Computed values

Crystal & System & Theory & Remark & Result \\
\hline
a-SiO$_{2}$ with a surface OH coverage of 4.1 per nm² & reaction O-H* + SiH2I2 → O-SiH2I* + HI, 1.45 nm² cell & ωB97M-V//r2SCAN+rVV10 & r2SCAN+rVV10 missed its lab check on barriers; one patch of a glass that a learned potential made; the slab has a lower form & activation barrier (from the adsorbed state) 0.98 eV; transition-state energy (relative to the separated reactants) 0.23 eV \\
fluorine-passivated Si(100)-2×1 surface with one fluorine atom on each dimer atom & etch step F2(g) → F (on a further Si) + F (on the site's neighbour Si and the site's own Sn), with the surface's Si-Sn (the named bond) parted (the first reaction of F2 near the Sn-Si back bond of (*Si)2SnF2; once the site has reacted with 1 F2; Sn in place of the reacting Si atom), 1.18 nm² cell & r2SCAN+rVV10 & this method missed its lab check on barriers; another bond may react more easily; the saddle may be that of another motion & activation barrier (from the adsorbed state) 0.02 eV; transition-state energy (relative to the separated reactants) -0.17 eV; reverse barrier 5.68 eV; overall barrier (largest rise from any state to a later one) 0.02 eV \\